First-principles data

Q: What does r2SCAN+rVV10 give for alpha-bismuth telluride?
A: The lowest optical vibration is 38 cm⁻¹ and the highest vibration at Γ, with the longitudinal shift is 146 cm⁻¹.

Task: estimate the r2SCAN+rVV10 result for monoclinic AuSc₂GeTe₅ (#10).
Answer: lowest optical vibration 15 cm⁻¹ and highest vibration at Γ, with the longitudinal shift 254 cm⁻¹

Task: estimate the r2SCAN+rVV10 result for monoclinic HgHfS₃ (#12).
Answer: lowest optical vibration -30 cm⁻¹ and highest vibration at Γ, with the longitudinal shift 411 cm⁻¹

Task: estimate the r2SCAN+rVV10 result for orthorhombic Tl₂BiIBr₄ (#62).
Answer: lowest optical vibration 18 cm⁻¹ and top vibration frequency 160 cm⁻¹

Q: What does r2SCAN+D4 give for orthorhombic SiNCl (#59)?
A: The lowest optical vibration is 95 cm⁻¹, the highest vibration at Γ, with the longitudinal shift is 904 cm⁻¹ and the total width of the hyperbolic ranges is 361 cm⁻¹.

Task: estimate the r2SCAN+rVV10 result for hexagonal lead chlorofluoride (PbClF) (#189).
Answer: lowest optical vibration -73 cm⁻¹ and top vibration frequency 271 cm⁻¹

Task: estimate the r2SCAN+rVV10 result for rock-salt AgBr (Fm-3m).
Answer: lowest optical vibration 92 cm⁻¹, highest vibration at Γ, with the longitudinal shift 133 cm⁻¹ and frequency of Ag in step with its own copies 70 cm⁻¹

Task: estimate the r2SCAN+rVV10 result for monoclinic Cs₄BaI₆ (#12).
Answer: lowest optical vibration 23 cm⁻¹ and top vibration frequency 114 cm⁻¹

Q: What does r2SCAN+D4 give for monoclinic aluminum niobate?
A: The lowest optical vibration is 125 cm⁻¹, the highest vibration at Γ, with the longitudinal shift is 1047 cm⁻¹, the total width of the hyperbolic ranges is 612 cm⁻¹ and the lowest polar vibration is 223 cm⁻¹.

Task: estimate the r2SCAN+rVV10 result for rhombohedral Tl₃InCl₄ (#166).
Answer: lowest optical vibration 32 cm⁻¹ and highest vibration at Γ, with the longitudinal shift 169 cm⁻¹

Task: estimate the r2SCAN+rVV10 result for orthorhombic KNaZn₂P₂ (#51).
Answer: lowest optical vibration 63 cm⁻¹, highest vibration at Γ, with the longitudinal shift 389 cm⁻¹ and frequency of Na in step with its own copies 121 cm⁻¹

Task: estimate the r2SCAN+rVV10 result for orthorhombic LiSrBi (#62).
Answer: lowest optical vibration 51 cm⁻¹ and highest vibration at Γ, with the longitudinal shift 332 cm⁻¹

Q: What does r2SCAN+rVV10 give for cubic K₄AuIn₁₂Bi₁₀ (#217)?
A: The lowest optical vibration is 18 cm⁻¹, the highest vibration at Γ, without the longitudinal shift is 156 cm⁻¹ and the frequency of K in step with its own copies is 53 cm⁻¹.

Q: What does r2SCAN+rVV10 give for orthorhombic SrThBr₆ (#51)?
A: The lowest optical vibration is 31 cm⁻¹ and the top vibration frequency is 188 cm⁻¹.

Task: estimate the r2SCAN+rVV10 result for MgTlSb (Pnma).
Answer: lowest optical vibration 28 cm⁻¹ and highest vibration at Γ, with the longitudinal shift 243 cm⁻¹

Task: estimate the r2SCAN+rVV10 result for rhombohedral potassium lutetium sulfide (KLuS₂) (#166).
Answer: lowest optical vibration 105 cm⁻¹ and top vibration frequency 308 cm⁻¹

Q: What does r2SCAN+rVV10 give for orthorhombic Ra₂SrBr₆ (#71)?
A: The lowest optical vibration is 42 cm⁻¹ and the top vibration frequency is 149 cm⁻¹.

Task: estimate the r2SCAN+D4 result for monoclinic HgNbVO₆ (#12).
Answer: lowest optical vibration 50 cm⁻¹, highest vibration at Γ, with the longitudinal shift 957 cm⁻¹, total width of the hyperbolic ranges 604 cm⁻¹ and lowest polar vibration 50 cm⁻¹

Task: estimate the r2SCAN+rVV10 result for monoclinic Tl₂HfSe₃ (#11).
Answer: lowest optical vibration 29 cm⁻¹, highest vibration at Γ, with the longitudinal shift 217 cm⁻¹ and frequency of Tl in step with its own copies 50 cm⁻¹

Q: What does r2SCAN+rVV10 give for RbSrCl3 (R-3)?
A: The lowest optical vibration is 51 cm⁻¹ and the top vibration frequency is 235 cm⁻¹.

Q: What does r2SCAN+rVV10 give for orthorhombic copper(I) dicyanamide (CuC₂N₃) (#63)?
A: The lowest optical vibration is 15 cm⁻¹, the highest vibration at Γ, with the longitudinal shift is 2397 cm⁻¹ and the total width of the hyperbolic ranges is 163 cm⁻¹.

Q: What does r2SCAN+rVV10 give for RbNi2Se3 (R-3m)?
A: The lowest optical vibration is 53 cm⁻¹ and the highest vibration at Γ, with the longitudinal shift is 296 cm⁻¹.

Q: What does r2SCAN+rVV10 give for orthorhombic BeBrCl (#65)?
A: The lowest optical vibration is 27 cm⁻¹, the highest vibration at Γ, with the longitudinal shift is 650 cm⁻¹, the total width of the hyperbolic ranges is 192 cm⁻¹ and the lowest polar vibration is 410 cm⁻¹.

Q: What does r2SCAN+rVV10 give for rhombohedral Na₄HgP₂ (#166)?
A: The lowest optical vibration is 52 cm⁻¹, the highest vibration at Γ, with the longitudinal shift is 377 cm⁻¹ and the frequency of Na in step with its own copies is 157 cm⁻¹.